Co2Ni4Cu (R-3m) was studied in PBEsol, where its density equals 9.40 g cm⁻³, its ΔE vs. competing phases equals 21 meV/atom and its density of states at the Fermi level equals 1.11 per eV per atom.
Within HSE06, Rb2SiS3 (C2/m) is found to have a calculated minimum direct band gap of 4.00 eV, a calculated band gap including spin-orbit coupling of 3.93 eV, a density of 2.66 g cm⁻³ and a ΔE vs. competing phases of -39 meV/atom.